cubic NaBa₄Sb₃O₁₂ (Im-3m, no. 229) was studied in PBE, where its theoretical energy gap equals 1.65 eV.
Within r2SCAN, Sr2Bi2MnO6 (Imm2) is found to have a theoretical energy gap of 0.00 eV.